Simulation summary

## As substituting for Si at the Σ7 (321)[-111] symmetric tilt grain boundary in diamond-cubic Si, substituting on the most open Si site, charge 0, one solute atom per 1.66 nm²
r2SCAN meta-GGA results
remark: not checked against measurements; a carrier is delocalized, so it depends on the cell's size
solute binding energy relative to a substitutional site in bulk Si, negative if bound: -0.42 eV